Relaxed structures from a DFT study of Hf on Al's site next to Si on Al's site in AlN (P63mc)

They can include metastable forms and reference structures, such as a clean host or a free molecule. Learned potentials proposed many of the starting structures, and made any amorphous part.

A periodic cell (Al148HfN150Si, charge +1, net moment 1 μB), relaxed in DD-r2SCAN (23.6% exact exchange):
300
Lattice="15.468 0 0 -7.734 13.3956 0 0 0 14.8518" pbc="T T T"
Al 0 1.785 0.004
Al 3.088 1.785 -0.001
Al 9.22 1.872 0.019
Al 12.393 1.862 0.004
Al -1.536 4.486 0.004
Al 1.547 4.463 -0.001
Al 4.633 4.451 0.002
Al 7.715 4.488 0.004
Al -3.091 7.147 -0.001
Al -0.001 7.135 0.005
Al 3.107 7.12 0.008
Al 6.182 7.103 0.016
Al 9.282 7.144 0.002
Si 4.692 9.739 0.027
Al 1.524 9.8 0.004
Al 7.745 9.825 0.006
Al -6.168 12.503 0.004
Al -3.106 12.502 0.001
Al 6.254 12.474 0.008
N 4.652 9.797 1.796
N 0 1.785 1.892
N 3.091 1.785 1.89
N 6.185 1.785 1.889
N 9.272 1.801 1.903
N 12.379 1.8 1.891
N -1.542 4.472 1.894
N 1.547 4.466 1.889
N 4.637 4.462 1.891
N 7.728 4.47 1.895
N 10.827 4.469 1.891
N -3.091 7.146 1.89
N 0.006 7.147 1.894
N 3.097 7.142 1.889
N 6.186 7.135 1.897
N 9.279 7.144 1.892
N -4.64 9.823 1.888
N -1.539 9.824 1.885
N 1.56 9.828 1.882
N 7.732 9.819 1.889
N -6.183 12.5 1.893
N -3.092 12.502 1.892
N 0.005 12.504 1.884
N 3.125 12.518 1.922
N 6.201 12.495 1.888
Al 1.548 0.892 2.478
Al 4.638 0.893 2.476
Al 7.731 0.896 2.481
Al 10.831 0.917 2.49
Al 13.921 0.896 2.476
Al 0 3.573 2.477
Al 3.091 3.568 2.478
Al 6.185 3.57 2.479
Al 9.278 3.585 2.487
Al 12.377 3.585 2.483
Al 1.545 6.246 2.479
Al 4.64 6.239 2.486
Al 7.739 6.248 2.486
Al -1.545 6.256 2.48
Al 10.831 6.255 2.477
Al -3.09 8.932 2.473
Al 0.001 8.932 2.477
Al 3.084 8.916 2.475
Al 6.211 8.909 2.483
Al 9.289 8.927 2.478
Al -4.635 11.608 2.479
Al -1.545 11.61 2.476
Al 1.554 11.623 2.473
Al 4.66 11.618 2.474
Al 7.748 11.607 2.486
N 1.546 0.891 4.367
N 4.639 0.893 4.366
N 7.735 0.892 4.37
N 10.829 0.898 4.374
N 13.918 0.888 4.367
N 0.001 3.572 4.367
N 3.092 3.571 4.367
N 6.186 3.572 4.368
N 9.28 3.577 4.374
N 12.375 3.575 4.371
N 4.64 6.249 4.369
N -1.544 6.254 4.368
N 1.55 6.252 4.366
N 7.733 6.254 4.372
N 10.828 6.254 4.366
N -3.091 8.932 4.363
N 0.007 8.933 4.365
N 3.105 8.935 4.354
N 6.181 8.932 4.359
N 9.28 8.931 4.366
N -4.639 11.608 4.367
N -1.543 11.61 4.365
N 1.55 11.61 4.362
N 4.649 11.591 4.356
N 7.736 11.607 4.37
Al -1.545 9.824 4.949
Al -3.092 12.503 4.95
Al 3.098 12.502 4.944
Al 0 1.785 4.951
Al 3.092 1.785 4.952
Al 6.185 1.785 4.952
Al 9.28 1.789 4.957
Al 12.376 1.789 4.959
Al -1.544 4.467 4.953
Al 1.547 4.464 4.954
Al 4.639 4.461 4.955
Al 7.731 4.466 4.956
Al 10.829 4.469 4.955
Al -3.092 7.147 4.951
Al 0.002 7.145 4.952
Al 3.095 7.142 4.952
Al 6.186 7.141 4.956
Al 9.283 7.145 4.955
Al -4.638 9.823 4.952
Al 1.55 9.827 4.952
Al 4.644 9.821 4.971
Al 7.737 9.823 4.955
Al -6.184 12.503 4.955
Al 0.002 12.502 4.954
Al 6.19 12.499 4.955
N -0.001 1.785 6.84
N 3.091 1.785 6.842
N 6.185 1.786 6.84
N 9.283 1.786 6.848
N -1.545 4.465 6.842
N 1.546 4.465 6.843
N 4.638 4.465 6.844
N 7.731 4.466 6.844
N 10.827 4.468 6.842
N -3.094 7.145 6.841
N 0.002 7.144 6.841
N 3.094 7.145 6.84
N 6.185 7.146 6.843
N 9.28 7.145 6.844
N -4.641 9.822 6.842
N -1.546 9.822 6.838
N 1.551 9.824 6.843
N 7.732 9.821 6.842
N -6.189 12.502 6.844
N -3.095 12.502 6.839
N 0.003 12.5 6.846
N 3.096 12.501 6.841
N 6.184 12.499 6.846
N 12.373 1.785 6.85
N 4.641 9.825 6.854
Al 1.545 0.893 7.427
Al 4.638 0.893 7.424
Al 7.731 0.895 7.421
Al 10.827 0.889 7.434
Al 13.923 0.893 7.426
Al -0.001 3.571 7.427
Al 3.092 3.57 7.427
Al 6.185 3.571 7.426
Al 9.281 3.576 7.425
Al 12.374 3.576 7.424
Al 1.547 6.25 7.426
Al 4.639 6.25 7.428
Al -1.547 6.252 7.423
Al 7.734 6.252 7.427
Al 10.828 6.253 7.427
Al -3.094 8.93 7.425
Al -0.002 8.929 7.421
Al 3.093 8.926 7.428
Al 6.191 8.928 7.431
Al 9.282 8.93 7.428
Al -4.641 11.609 7.424
Al -1.55 11.608 7.42
Al 1.55 11.61 7.431
Al 4.637 11.614 7.438
Al 7.734 11.607 7.428
N 1.543 0.893 9.319
N 4.637 0.893 9.315
N 7.728 0.896 9.309
N 10.826 0.885 9.339
N 13.923 0.891 9.316
N -0.001 3.57 9.319
N 3.091 3.571 9.318
N 6.184 3.573 9.316
N 9.279 3.577 9.313
N 12.373 3.577 9.313
N -1.548 6.252 9.313
N 1.548 6.25 9.319
N 4.639 6.251 9.321
N 7.732 6.253 9.318
N 10.827 6.253 9.317
N -3.095 8.93 9.316
N -0.003 8.928 9.312
N 3.095 8.924 9.315
N 6.189 8.929 9.32
N 9.278 8.931 9.321
N -4.643 11.608 9.314
N -1.554 11.606 9.309
N 1.547 11.607 9.335
N 4.631 11.616 9.339
N 7.732 11.605 9.32
Al -0.002 1.785 9.907
Al 3.09 1.785 9.9
Al 6.181 1.787 9.898
Al 9.27 1.793 9.891
Al 12.382 1.794 9.89
Al -1.546 4.467 9.897
Al 1.545 4.463 9.901
Al 4.638 4.462 9.899
Al 7.73 4.466 9.897
Al 10.826 4.468 9.898
Al -3.094 7.144 9.898
Al -0.002 7.141 9.895
Al 3.093 7.14 9.903
Al 6.186 7.141 9.9
Al 9.281 7.144 9.899
Al -4.641 9.823 9.9
Al -1.549 9.823 9.896
Al 1.544 9.808 9.887
Al 4.641 9.819 9.886
Al 7.734 9.821 9.904
Al -6.186 12.503 9.897
Al -3.099 12.503 9.895
Al -0.016 12.509 9.883
Al 3.086 12.501 9.935
Al 6.192 12.506 9.9
N -0.01 1.781 11.802
N 3.088 1.785 11.792
N 6.18 1.789 11.791
N 9.267 1.8 11.775
N 12.39 1.808 11.775
N -1.542 4.471 11.787
N 1.545 4.465 11.794
N 4.636 4.464 11.792
N 7.725 4.472 11.788
N 10.825 4.469 11.791
N -3.093 7.145 11.79
N 0 7.137 11.786
N 3.097 7.148 11.805
N 6.183 7.146 11.799
N 9.279 7.144 11.792
N -4.643 9.822 11.793
N -1.544 9.822 11.791
N 1.551 9.79 11.78
N 4.645 9.819 11.772
N 7.726 9.816 11.807
N -6.185 12.501 11.788
N -3.103 12.504 11.785
N -0.031 12.512 11.767
N 6.203 12.501 11.793
N 3.069 12.489 11.887
Al 10.839 0.96 12.345
Al 1.472 11.573 12.316
Al 1.542 0.891 12.375
Al 4.635 0.892 12.372
Al 7.729 0.898 12.366
Al 13.905 0.887 12.385
Al -0.004 3.571 12.375
Al 3.09 3.568 12.374
Al 6.184 3.572 12.373
Al 9.272 3.586 12.373
Al 12.379 3.592 12.371
Al 1.544 6.249 12.372
Al 4.64 6.242 12.374
Al -1.547 6.252 12.373
Al 7.734 6.252 12.372
Al 10.828 6.255 12.374
Al -3.095 8.929 12.373
Al -0.006 8.914 12.369
Al 3.112 8.934 12.351
Al 6.178 8.925 12.358
Al 9.283 8.925 12.375
Al -4.642 11.609 12.373
Al -1.565 11.61 12.37
Al 4.687 11.597 12.368
Al 7.75 11.607 12.373
N 10.788 1.146 14.228
N 1.401 11.521 14.185
N 1.541 0.889 14.268
N 4.633 0.892 14.266
N 7.729 0.895 14.264
N 13.9 0.872 14.285
N -0.002 3.572 14.269
N 3.089 3.569 14.266
N 6.182 3.574 14.268
N 9.253 3.63 14.265
N 12.391 3.622 14.262
N 4.64 6.24 14.269
N -1.541 6.26 14.265
N 1.557 6.263 14.267
N 7.726 6.269 14.265
N 10.827 6.264 14.266
N -3.094 8.93 14.265
N 0.007 8.905 14.263
N 6.127 8.913 14.304
N 9.269 8.926 14.267
N 3.2 8.971 14.302
N 4.827 11.342 14.278
N -4.64 11.605 14.264
N -1.577 11.606 14.261
N 7.772 11.596 14.264
Hf 3.134 12.562 14.626
Al 6.175 1.787 14.85
Al 10.824 4.483 14.85
Al -4.64 9.822 14.849
Al -1.547 9.821 14.845
Al -0.05 12.5 14.849

A periodic cell (Al148HfN150Si), relaxed in DD-r2SCAN (23.6% exact exchange):
300
Lattice="15.468 0 0 -7.734 13.3956 0 0 0 14.8518" pbc="T T T"
Al 3.095 1.785 0
Al 6.184 1.791 0.001
Al 4.645 4.448 0.003
Al -1.535 4.486 0.001
Al 1.549 4.458 0
Al 7.719 4.491 0
Al -3.09 7.15 0.001
Al 0.018 7.156 0.004
Al 6.149 7.178 0.006
Al 9.269 7.154 0.002
Al 1.684 9.849 0.04
Al 7.678 9.829 -0.001
Al -6.163 12.504 0.004
Al -3.11 12.501 0.004
Si 4.341 9.987 0.091
N -0.004 1.781 1.89
N 3.093 1.782 1.891
N 6.187 1.782 1.893
N 9.276 1.796 1.892
N 12.375 1.794 1.893
N -1.544 4.467 1.893
N 1.547 4.458 1.892
N 4.639 4.456 1.895
N 7.73 4.467 1.892
N 10.827 4.468 1.892
N -3.094 7.144 1.893
N 0 7.135 1.898
N 3.095 7.136 1.891
N 6.185 7.129 1.898
N 9.278 7.145 1.893
N -4.643 9.824 1.889
N -1.548 9.822 1.894
N 1.533 9.802 1.944
N 4.658 9.789 1.88
N 7.733 9.824 1.894
N -6.188 12.503 1.895
N -3.097 12.502 1.895
N -0.001 12.498 1.89
N 6.173 12.492 1.878
N 3.078 12.527 2.013
Al 1.546 0.892 2.476
Al 4.639 0.891 2.477
Al 7.735 0.892 2.478
Al 10.823 0.934 2.509
Al 13.916 0.89 2.474
Al -0.001 3.57 2.475
Al 3.093 3.567 2.477
Al 6.188 3.569 2.477
Al 9.277 3.582 2.477
Al 12.376 3.582 2.477
Al 1.545 6.244 2.476
Al 4.641 6.241 2.479
Al 7.734 6.249 2.475
Al -1.548 6.251 2.477
Al 10.826 6.255 2.475
Al -3.096 8.931 2.472
Al -0.012 8.917 2.484
Al 3.084 8.915 2.499
Al 6.206 8.907 2.466
Al 9.281 8.931 2.47
Al -4.643 11.606 2.478
Al -1.553 11.604 2.479
Al 1.521 11.584 2.526
Al 4.641 11.587 2.507
Al 7.733 11.606 2.475
N 1.546 0.892 4.365
N 4.64 0.892 4.367
N 7.736 0.891 4.371
N 10.827 0.907 4.391
N 13.917 0.889 4.367
N -0.002 3.57 4.365
N 3.093 3.568 4.367
N 6.188 3.57 4.368
N 9.279 3.575 4.369
N 12.374 3.575 4.369
N -1.55 6.249 4.368
N 1.546 6.247 4.367
N 4.64 6.245 4.368
N 7.735 6.25 4.367
N 10.826 6.252 4.367
N -3.097 8.93 4.365
N -0.008 8.923 4.379
N 3.099 8.925 4.381
N 6.188 8.926 4.364
N 9.28 8.93 4.363
N -4.642 11.607 4.368
N -1.549 11.608 4.371
N 1.535 11.605 4.4
N 4.645 11.597 4.383
N 7.731 11.61 4.365
Al 0 1.785 4.947
Al 1.546 4.461 4.949
Al 6.188 7.14 4.947
Al 7.735 9.82 4.945
Al -6.187 12.502 4.948
Al 3.093 1.784 4.951
Al 6.186 1.785 4.95
Al 9.276 1.793 4.963
Al 12.376 1.793 4.961
Al -1.547 4.466 4.951
Al 4.64 4.46 4.951
Al 7.733 4.467 4.953
Al 10.826 4.468 4.952
Al -3.095 7.145 4.951
Al -0.004 7.138 4.953
Al 3.094 7.133 4.954
Al 9.28 7.145 4.951
Al -4.643 9.821 4.951
Al -1.552 9.82 4.953
Al 1.54 9.813 4.96
Al 4.646 9.813 4.966
Al -3.097 12.501 4.951
Al -0.009 12.503 4.967
Al 3.091 12.505 4.951
Al 6.19 12.501 4.959
N 0.001 1.787 6.836
N 3.093 1.784 6.84
N 6.185 1.786 6.84
N 12.374 1.789 6.849
N -1.547 4.466 6.842
N 1.546 4.461 6.839
N 4.64 4.461 6.84
N 7.733 4.466 6.843
N 10.826 4.468 6.843
N -3.095 7.145 6.843
N -0.002 7.14 6.841
N 3.093 7.136 6.841
N 6.187 7.141 6.836
N 9.279 7.145 6.843
N -4.642 9.821 6.843
N -1.552 9.822 6.842
N 1.545 9.821 6.849
N 7.736 9.822 6.834
N -6.187 12.502 6.838
N -3.096 12.502 6.84
N 3.094 12.504 6.845
N 6.188 12.503 6.848
N 9.279 1.789 6.852
N 4.642 9.822 6.851
N -0.003 12.503 6.855
Al 1.547 0.892 7.422
Al 4.639 0.892 7.424
Al 7.73 0.898 7.426
Al 10.827 0.894 7.431
Al 13.924 0.899 7.42
Al -0.001 3.572 7.424
Al 3.093 3.57 7.424
Al 6.187 3.572 7.426
Al 9.28 3.578 7.43
Al 12.374 3.578 7.427
Al 1.543 6.246 7.423
Al 4.644 6.247 7.423
Al -1.549 6.252 7.428
Al 7.732 6.253 7.429
Al 10.826 6.254 7.429
Al -3.096 8.93 7.431
Al -0.006 8.926 7.423
Al 3.092 8.922 7.418
Al 6.194 8.925 7.42
Al 9.279 8.931 7.43
Al -4.641 11.607 7.424
Al -1.554 11.605 7.426
Al 1.548 11.609 7.429
Al 4.638 11.612 7.428
Al 7.739 11.604 7.42
N 1.547 0.893 9.312
N 4.64 0.892 9.314
N 7.731 0.9 9.311
N 10.828 0.893 9.329
N 13.926 0.904 9.303
N -0.001 3.574 9.314
N 3.094 3.571 9.314
N 6.188 3.572 9.316
N 9.28 3.579 9.319
N 12.373 3.58 9.316
N 1.541 6.246 9.309
N 4.647 6.248 9.311
N -1.548 6.254 9.318
N 7.731 6.255 9.321
N 10.825 6.255 9.32
N -3.095 8.931 9.322
N -0.005 8.927 9.31
N 3.092 8.918 9.3
N 6.194 8.926 9.303
N 9.277 8.932 9.323
N -4.64 11.607 9.314
N -1.554 11.604 9.312
N 1.55 11.611 9.33
N 4.64 11.615 9.325
N 7.742 11.602 9.307
Al 0.004 1.79 9.898
Al 3.094 1.785 9.899
Al 6.184 1.788 9.901
Al 9.275 1.794 9.897
Al 12.381 1.795 9.892
Al -1.545 4.469 9.901
Al 1.547 4.463 9.899
Al 4.641 4.464 9.899
Al 7.731 4.471 9.904
Al 10.827 4.471 9.904
Al -3.095 7.146 9.905
Al 0 7.144 9.903
Al 3.093 7.13 9.883
Al 6.185 7.15 9.911
Al 9.278 7.147 9.906
Al -4.643 9.823 9.906
Al -1.545 9.82 9.907
Al 1.547 9.809 9.882
Al 4.643 9.809 9.866
Al 7.727 9.82 9.911
Al -6.184 12.502 9.896
Al -3.097 12.502 9.898
Al -0.015 12.509 9.879
Al 3.095 12.506 9.916
Al 6.207 12.514 9.869
N 4.635 9.809 11.736
N 6.226 12.525 11.743
N 0.007 1.792 11.789
N 3.095 1.785 11.789
N 6.184 1.789 11.791
N 9.272 1.798 11.784
N 12.388 1.8 11.779
N -1.542 4.473 11.791
N 1.548 4.461 11.789
N 4.641 4.46 11.788
N 7.728 4.476 11.794
N 10.827 4.471 11.795
N -3.093 7.147 11.796
N 0.005 7.146 11.794
N 3.094 7.117 11.764
N 9.276 7.148 11.796
N 6.177 7.159 11.806
N -4.645 9.822 11.799
N -1.537 9.821 11.801
N 1.557 9.802 11.765
N 7.712 9.822 11.809
N -6.179 12.505 11.784
N -3.099 12.504 11.787
N -0.028 12.516 11.757
N 3.101 12.499 11.851
Al 3.11 8.899 12.327
Al 1.492 11.588 12.3
Al 4.713 11.585 12.271
Al 1.55 0.893 12.373
Al 4.64 0.892 12.375
Al 7.73 0.897 12.37
Al 10.832 0.938 12.362
Al 13.929 0.9 12.363
Al 0.002 3.576 12.375
Al 3.095 3.57 12.374
Al 6.186 3.574 12.377
Al 9.275 3.587 12.378
Al 12.379 3.586 12.377
Al 1.548 6.245 12.373
Al 4.639 6.243 12.377
Al -1.542 6.259 12.38
Al 7.723 6.265 12.384
Al 10.825 6.259 12.38
Al -3.091 8.932 12.383
Al 0.018 8.929 12.402
Al 6.147 8.946 12.426
Al 9.267 8.934 12.385
Al -4.64 11.609 12.376
Al -1.558 11.61 12.373
Al 7.748 11.613 12.371
N 4.895 11.516 14.122
N 10.84 1.027 14.235
N 3.171 8.82 14.204
N 1.349 11.573 14.16
N 1.55 0.894 14.267
N 4.64 0.892 14.269
N 7.732 0.904 14.267
N 13.925 0.899 14.261
N 0.001 3.574 14.267
N 3.094 3.566 14.267
N 6.189 3.569 14.268
N 9.266 3.609 14.268
N 12.39 3.609 14.267
N 1.55 6.237 14.266
N 4.65 6.215 14.266
N -1.537 6.267 14.27
N 7.711 6.28 14.274
N 10.823 6.266 14.271
N -3.089 8.934 14.272
N 0.054 8.938 14.291
N 9.252 8.938 14.274
N 6.054 8.988 14.329
N -4.638 11.607 14.266
N -1.589 11.608 14.263
N 7.79 11.612 14.261
Al 0.006 1.792 14.849
Al 9.272 1.829 14.849
Al 3.113 7.088 14.847
Al -4.649 9.822 14.849
Hf 3.095 12.334 14.806
Al -0.079 12.515 14.847
Al 6.279 12.509 14.834
Al 12.391 1.831 14.85
Al 10.827 4.481 14.85
Al -1.519 9.819 14.85

A periodic cell (Al148HfN150Si, charge -1, net moment 1 μB), relaxed in DD-r2SCAN (23.6% exact exchange):
300
Lattice="15.468 0 0 -7.734 13.3956 0 0 0 14.8518" pbc="T T T"
Al 9.298 1.749 -0.001
Al 12.357 1.712 0.026
Al 6.198 1.779 0.005
Al 10.832 4.448 0.003
Al -3.09 7.142 0.002
Al -1.53 9.828 0.003
Al 1.602 9.875 0.026
Al 0.04 12.506 -0.001
N 4.637 9.66 1.814
N 6.327 12.587 1.813
N 0.014 1.814 1.882
N 3.098 1.788 1.887
N 6.195 1.781 1.896
N 9.265 1.827 1.884
N 12.357 1.79 1.921
N -1.546 4.469 1.886
N 1.547 4.465 1.888
N 4.641 4.46 1.887
N 7.728 4.471 1.883
N 10.826 4.471 1.896
N -3.096 7.145 1.892
N -0.003 7.142 1.886
N 3.076 7.118 1.882
N 6.197 7.122 1.88
N 9.281 7.145 1.887
N -4.641 9.822 1.887
N -1.553 9.822 1.896
N 1.535 9.836 1.921
N 7.731 9.825 1.875
N -6.163 12.504 1.88
N -3.102 12.505 1.883
N -0.043 12.496 1.884
Hf 4.424 11.734 2.134
Al 1.548 0.895 2.465
Al 4.643 0.893 2.473
Al 7.751 0.883 2.491
Al 13.942 0.926 2.481
Al 0.003 3.584 2.476
Al 3.093 3.572 2.472
Al 6.189 3.569 2.473
Al 9.266 3.596 2.48
Al 12.378 3.585 2.486
Al 1.538 6.243 2.476
Al 4.639 6.249 2.465
Al 7.735 6.249 2.472
Al -1.549 6.252 2.473
Al 10.826 6.255 2.478
Al -3.098 8.929 2.478
Al -0.01 8.92 2.486
Al 3.075 8.896 2.481
Al 6.192 8.907 2.468
Al 9.276 8.933 2.467
Al -4.638 11.61 2.472
Al -1.575 11.61 2.48
Al 7.756 11.617 2.468
Al 10.773 1.028 2.645
Al 1.402 11.589 2.645
N 2.795 12.675 2.801
N 1.547 0.897 4.359
N 4.634 0.895 4.366
N 7.73 0.895 4.386
N 13.923 0.912 4.37
N 0.001 3.58 4.368
N 3.091 3.573 4.364
N 6.182 3.577 4.366
N 9.256 3.612 4.371
N 12.389 3.613 4.374
N 1.54 6.246 4.368
N 4.636 6.249 4.359
N -1.553 6.254 4.364
N 7.727 6.262 4.363
N 10.822 6.26 4.368
N -3.104 8.93 4.368
N -0.029 8.897 4.374
N 3.078 8.919 4.37
N 6.183 8.923 4.357
N 9.274 8.934 4.359
N -4.653 11.61 4.363
N -1.594 11.611 4.371
N 4.663 11.596 4.429
N 7.738 11.616 4.357
N 10.825 1.088 4.536
N 1.376 11.514 4.536
Al 3.029 12.539 4.73
Al 0.003 1.791 4.95
Al 3.09 1.789 4.947
Al 4.636 4.467 4.947
Al 3.091 7.139 4.95
Al 6.179 7.149 4.944
Al 9.274 7.15 4.946
Al -4.649 9.826 4.946
Al 4.632 9.84 4.941
Al 7.721 9.831 4.936
Al -6.196 12.506 4.944
Al 6.169 12.502 4.941
Al 6.18 1.79 4.952
Al 9.245 1.843 5.015
Al 12.403 1.841 5.004
Al -1.541 4.481 4.957
Al 1.547 4.465 4.953
Al 7.719 4.485 4.956
Al 10.823 4.471 4.954
Al -3.098 7.146 4.951
Al -0.011 7.131 4.957
Al -1.555 9.824 4.954
Al 1.513 9.771 5.004
Al -3.119 12.505 4.956
Al -0.067 12.505 5.015
N 0.01 1.795 6.84
N 3.091 1.789 6.839
N 6.171 1.795 6.845
N -1.544 4.475 6.849
N 1.547 4.465 6.843
N 4.636 4.465 6.839
N 7.724 4.476 6.847
N 10.824 4.471 6.848
N -3.096 7.145 6.845
N -0.007 7.136 6.849
N 3.09 7.131 6.84
N 6.183 7.142 6.835
N 9.277 7.147 6.839
N -4.645 9.825 6.839
N -1.554 9.824 6.848
N 4.633 9.805 6.841
N 7.732 9.824 6.828
N -6.187 12.507 6.835
N -3.109 12.505 6.847
N 3.068 12.517 6.783
N 6.199 12.518 6.841
N 9.24 1.816 6.89
N 12.402 1.814 6.882
N 1.537 9.785 6.882
N -0.047 12.522 6.89
Al 4.614 11.625 7.34
Al 1.547 0.895 7.421
Al 4.634 0.895 7.428
Al 10.82 0.893 7.361
Al 13.932 0.899 7.424
Al -0.001 3.576 7.427
Al 3.092 3.573 7.425
Al 6.182 3.577 7.428
Al 9.272 3.591 7.445
Al 12.376 3.588 7.441
Al 1.543 6.249 7.427
Al 4.639 6.249 7.421
Al -1.55 6.253 7.436
Al 7.729 6.258 7.425
Al 10.824 6.255 7.427
Al -3.099 8.931 7.427
Al -0.013 8.921 7.441
Al 3.093 8.918 7.424
Al 6.183 8.932 7.408
Al 9.276 8.933 7.418
Al -4.649 11.61 7.425
Al -1.568 11.607 7.445
Al 1.543 11.615 7.361
Al 7.73 11.612 7.408
Al 7.712 0.905 7.45
N 1.551 0.894 9.311
N 4.639 0.893 9.32
N 7.723 0.899 9.332
N 10.826 0.901 9.279
N 13.931 0.902 9.309
N 0 3.576 9.318
N 3.094 3.572 9.317
N 6.186 3.573 9.32
N 9.281 3.585 9.33
N 12.374 3.586 9.326
N 1.543 6.249 9.318
N 4.641 6.247 9.311
N -1.548 6.252 9.327
N 7.736 6.251 9.316
N 10.828 6.254 9.319
N -3.096 8.928 9.319
N -0.012 8.923 9.326
N 3.091 8.917 9.309
N 6.198 8.922 9.297
N 9.285 8.927 9.309
N -4.639 11.608 9.316
N -1.558 11.603 9.33
N 1.539 11.607 9.279
N 4.646 11.606 9.265
N 7.747 11.604 9.297
Al 4.643 9.818 9.846
Al 3.094 12.502 9.824
Al 6.193 12.502 9.846
Al 0.005 1.788 9.894
Al 3.094 1.786 9.901
Al 6.184 1.788 9.909
Al 9.285 1.785 9.879
Al 12.37 1.785 9.869
Al -1.547 4.466 9.91
Al 1.547 4.465 9.901
Al 4.64 4.465 9.901
Al 7.733 4.466 9.906
Al 10.829 4.47 9.91
Al -3.095 7.145 9.906
Al -0.001 7.144 9.91
Al 3.094 7.139 9.894
Al 6.188 7.142 9.891
Al 9.281 7.145 9.899
Al -4.641 9.822 9.899
Al -1.55 9.82 9.91
Al 1.545 9.827 9.869
Al 7.737 9.821 9.881
Al -6.185 12.503 9.891
Al -3.096 12.503 9.906
Al 0.003 12.499 9.879
N 4.648 9.796 11.732
N 3.113 12.491 11.714
N 6.214 12.509 11.732
N 0.01 1.79 11.781
N 3.098 1.786 11.792
N 6.189 1.785 11.797
N 9.286 1.779 11.774
N 12.371 1.781 11.765
N -1.549 4.462 11.802
N 1.549 4.464 11.79
N 4.643 4.461 11.792
N 7.738 4.458 11.796
N 10.832 4.462 11.799
N -3.092 7.143 11.797
N 0.002 7.147 11.802
N 3.095 7.133 11.781
N 6.192 7.132 11.779
N 9.286 7.14 11.79
N -4.635 9.821 11.79
N -1.542 9.821 11.799
N 1.55 9.828 11.764
N 7.743 9.818 11.769
N -6.174 12.504 11.779
N -3.086 12.502 11.796
N 0.009 12.501 11.774
Al 4.669 11.593 12.25
Al 10.832 0.864 12.323
Al 13.923 0.896 12.337
Al 3.092 8.927 12.337
Al 6.194 8.923 12.344
Al 1.573 11.62 12.323
Al 7.744 11.607 12.344
Al 1.55 0.892 12.371
Al 4.645 0.892 12.379
Al 7.742 0.888 12.366
Al 0.003 3.571 12.375
Al 3.095 3.571 12.376
Al 6.19 3.569 12.379
Al 9.288 3.558 12.371
Al 12.373 3.553 12.382
Al 1.549 6.249 12.375
Al 4.643 6.249 12.371
Al 7.739 6.245 12.372
Al 10.831 6.246 12.38
Al -1.545 6.25 12.381
Al -3.088 8.93 12.38
Al 0.016 8.941 12.382
Al 9.285 8.928 12.37
Al -4.633 11.608 12.372
Al -1.532 11.61 12.371
N 4.706 11.572 14.108
N 10.822 0.779 14.218
N 13.927 0.913 14.223
N 3.079 8.915 14.223
N 6.201 8.914 14.229
N 7.755 11.605 14.229
N 1.642 11.671 14.218
N 1.55 0.892 14.262
N 4.647 0.892 14.268
N 7.742 0.888 14.261
N 9.294 3.544 14.262
N 12.366 3.528 14.278
N 0.002 3.575 14.262
N 3.095 3.571 14.266
N 6.191 3.566 14.268
N -1.544 6.249 14.271
N 1.546 6.248 14.262
N 4.642 6.248 14.262
N 7.744 6.239 14.26
N 10.833 6.241 14.27
N -3.082 8.93 14.27
N 9.288 8.926 14.261
N 0.034 8.96 14.278
N -4.625 11.607 14.26
N -1.516 11.612 14.262
Al 0.001 1.79 14.843
Al -1.554 4.451 14.848
Al 1.546 4.465 14.85
Al 7.745 4.451 14.846
Al 3.091 7.141 14.843
Al 6.195 7.138 14.843
Al 9.285 7.139 14.848
Al 0.009 7.157 14.848
Al -4.634 9.822 14.848
Al 4.627 9.779 14.785
Al 7.732 9.824 14.832
Si 3.237 12.42 14.826
Al -6.178 12.499 14.843
Al -3.077 12.5 14.846
Al 6.219 12.536 14.785
Al 3.098 1.784 14.85
Al 4.644 4.462 14.85
